Simulation summary

## α-cristobalite SiO<sub>2</sub>(101) slab bearing 4.9 single silanols (≡Si-OH) per square nanometer of surface, band of the bend of CH bonded to two C and Ir (mixed with the rock of CH2 bonded to two C; the 7th highest in wavenumber of 8 such; one mode per cell) at the reacting site after the step O-H* + Ir(EtCp)(cod) → O-Ir(cod)* + EtCpH (cod = 1,5-cyclooctadiene), 1.6 nm² per periodic cell
rev-vdW-DF2 results
remark: such values missed their lab check in r2SCAN+rVV10; the product may have lower forms
ν̃_harm: 884 cm^-1